First-principles data

melt-quenched amorphous InGaZnO$_{4}$ (quench rate 3 K/ps), O atom (neighbours Zn at 1.94 Å (which has 4 O), Zn at 1.95 Å (4 O), Zn at 2.01 Å (4 O), In at 2.11 Å (6 O)), undefected host, quenched structure no. 7, broadening width 1 eV, energies corrected to reproduce the experimental peak in ZnO
functional: r2SCAN with a full core hole
remark: not checked against measurements; a learned potential made the glass
X-ray absorption cross-section σ at O K-edge peak 1 of 2: 1.29 Mb
cross section at the 2nd of 2 maxima in the O K-edge NEXAFS: 0.77 Mb

amorphous In-Ga-O with In:Ga = 2:1, O atom (neighbours Ga at 1.83 Å (which has 4 O), Ga at 1.96 Å (6 O), In at 2.16 Å (6 O)), undefected host, quenched structure no. 2, broadening width 1 eV, energies corrected to reproduce the experimental peak in ZnO
functional: r2SCAN with a full core hole
remark: not checked against measurements; a learned potential made the glass
X-ray absorption cross-section σ at O K-edge peak 1 of 3: 1.29 Mb
cross section at the 2nd of 3 maxima in the O K-edge NEXAFS: 0.78 Mb
oxygen K-edge X-ray absorption cross section at peak 3 of 3: 0.72 Mb

amorphous In-Ga-O with In:Ga = 1:5, O atom (of a hydroxyl; neighbours Ga at 1.86 Å (which has 5 O), In at 2.26 Å (6 O); H at 0.982 Å; 0.98 Å from the defect) at interstitial H (charge +1; as a hydroxyl; nearest metals Ga at 2.3 Å, Ga at 2.5 Å, Ga at 2.7 Å, In at 2.9 Å and In at 3.1 Å), broadening of 1 eV, energy axis shifted so the ZnO peak matches experiment
functional: r2SCAN with half a core hole
remark: not checked against measurements; a learned potential made the glass
absorption cross-section at the only O K-edge peak: 1.36 Mb

amorphous In-Ga-O with In:Ga = 1:2, mean spectrum of 8 random O atoms, undefected host, quenched structure no. 2, broadening width 1 eV, energies corrected to reproduce the experimental peak in ZnO
functional: r2SCAN with a full core hole
remark: not checked against measurements; a learned potential made the glass
absorption cross-section at the only O K-edge peak: 0.92 Mb

amorphous In-Ga-Zn oxide (In:Ga:Zn = 3:2:1), O atom (of a hydroxyl; neighbours In at 2.07 Å (which has 5 O), In at 2.14 Å (6 O); H at 0.976 Å; 0.98 Å from the defect) at interstitial H (charge +1; as a hydroxyl; nearest metals In at 2.6 Å, Ga at 2.6 Å, In at 2.8 Å, In at 3.1 Å and In at 3.1 Å), 1 eV broadening, energy scale calibrated to ZnO's measured peak
functional: LAK with a full core hole on r2SCAN geometries
remark: not checked against measurements; a learned potential made the glass; includes a lasting rearrangement of the glass
X-ray absorption cross-section σ at O K-edge peak 1 of 3: 1.21 Mb
cross section at the 2nd of 3 maxima in the O K-edge NEXAFS: 1.20 Mb
oxygen K-edge X-ray absorption cross section at peak 3 of 3: 0.45 Mb

amorphous 1:4:1 indium-gallium-zinc oxide, O atom (neighbours Ga at 1.85 Å (which has 3 O), Zn at 1.95 Å (4 O), In at 2.06 Å (6 O); 3.23 Å from the defect) at an O vacancy (charge 0; the missing O was bonded to 3 Ga; nearest metals Ga at 1.4 Å, Ga at 1.6 Å, Ga at 2.1 Å, Ga at 2.8 Å and Ga at 3.4 Å), broadening of 1 eV, energy axis shifted so the ZnO peak matches experiment
functional: r2SCAN with a full core hole
remark: not checked against measurements; a learned potential made the glass
X-ray absorption cross-section σ at O K-edge peak 1 of 3: 0.95 Mb
cross section at the 2nd of 3 maxima in the O K-edge NEXAFS: 0.62 Mb
oxygen K-edge X-ray absorption cross section at peak 3 of 3: 0.55 Mb

amorphous Ga-Zn oxide (Ga:Zn = 2:1), O atom (neighbours Ga at 1.88 Å (which has 4 O), Ga at 1.91 Å (4 O), Zn at 1.93 Å (3 O); 2.98 Å from the defect) at an O vacancy (charge +2; the missing O was bonded to 2 Ga and 1 Zn; nearest metals Zn at 2.6 Å, Zn at 3.0 Å, Ga at 3.1 Å, Ga at 3.2 Å and Ga at 3.6 Å), 1 eV broadening, energy scale calibrated to ZnO's measured peak
functional: LAK with a full core hole on r2SCAN geometries
remark: not checked against measurements; a learned potential made the glass
X-ray absorption cross-section σ at O K-edge peak 1 of 3: 1.54 Mb
cross section at the 2nd of 3 maxima in the O K-edge NEXAFS: 0.82 Mb
oxygen K-edge X-ray absorption cross section at peak 3 of 3: 0.45 Mb

amorphous Ga-Zn oxide (Ga:Zn = 5:1), O atom (neighbours Ga at 1.75 Å (which has 4 O), Ga at 1.79 Å (5 O)), defect-free, quenched sample 4, 1 eV broadening, energy scale calibrated to ZnO's measured peak
functional: LAK with a full core hole on r2SCAN geometries
remark: not checked against measurements; a learned potential made the glass
X-ray absorption cross-section σ at O K-edge peak 1 of 3: 0.71 Mb
cross section at the 2nd of 3 maxima in the O K-edge NEXAFS: 0.86 Mb
oxygen K-edge X-ray absorption cross section at peak 3 of 3: 0.41 Mb

amorphous In-Zn-O with In:Zn = 2:1, O atom (neighbours In at 2.11 Å (which has 5 O), In at 2.14 Å (5 O), In at 2.16 Å (6 O), Zn at 2.39 Å (5 O)), undefected host, quenched structure no. 7, broadening width 1 eV, energies corrected to reproduce the experimental peak in ZnO
functional: LAK with a full core hole on r2SCAN geometries
remark: not checked against measurements; a learned potential made the glass
X-ray absorption cross-section σ at O K-edge peak 1 of 3: 0.88 Mb
cross section at the 2nd of 3 maxima in the O K-edge NEXAFS: 0.84 Mb
oxygen K-edge X-ray absorption cross section at peak 3 of 3: 0.72 Mb

amorphous Ga-Zn-O with Ga:Zn = 1:2, O atom (neighbours Zn at 1.92 Å (which has 4 O), Zn at 1.93 Å (4 O), Zn at 2.02 Å (3 O), Zn at 2.06 Å (5 O); 3.53 Å from the defect) at an O vacancy (charge 0; the missing O was bonded to 1 Ga and 3 Zn; nearest metals Zn at 1.7 Å, Zn at 1.8 Å, Zn at 1.9 Å, Ga at 3.0 Å and Zn at 3.2 Å), broadening of 1 eV, energy axis shifted so the ZnO peak matches experiment
functional: r2SCAN with half a core hole
remark: not checked against measurements; a learned potential made the glass; includes a lasting rearrangement of the glass
X-ray absorption cross-section σ at O K-edge peak 1 of 2: 1.42 Mb
cross section at the 2nd of 2 maxima in the O K-edge NEXAFS: 0.53 Mb

amorphous-phase Ga$_{2}$O$_{3}$, O atom (neighbours Ga at 1.86 Å (which has 5 O), Ga at 1.86 Å (4 O), Ga at 1.89 Å (5 O)), undefected host, quenched structure no. 8, broadening width 1 eV, energies corrected to reproduce the experimental peak in ZnO
functional: r2SCAN with half a core hole
remark: not checked against measurements; a learned potential made the glass
X-ray absorption cross-section σ at O K-edge peak 1 of 3: 1.04 Mb
cross section at the 2nd of 3 maxima in the O K-edge NEXAFS: 1.06 Mb
oxygen K-edge X-ray absorption cross section at peak 3 of 3: 1.00 Mb

amorphous In-Ga-Zn oxide (In:Ga:Zn = 2:1:3), O atom (neighbours Ga at 1.90 Å (which has 5 O), Zn at 1.91 Å (5 O), Zn at 1.92 Å (4 O)), defect-free, quenched sample 2, 1 eV broadening, energy scale calibrated to ZnO's measured peak
functional: r2SCAN with a full core hole
remark: not checked against measurements; a learned potential made the glass
X-ray absorption cross-section σ at O K-edge peak 1 of 2: 0.90 Mb
cross section at the 2nd of 2 maxima in the O K-edge NEXAFS: 0.85 Mb